First-principles data

Task: estimate the r2SCAN result for the (001) surface of MgH2OCl2 (space group Pnma) (5.6 Å film).
Answer: surface energy γ 0.41 J/m2